Q: What does PBEsol+SOC give for VMo [#227]?
A: The mean atomic volume is 14.1 Å³/atom.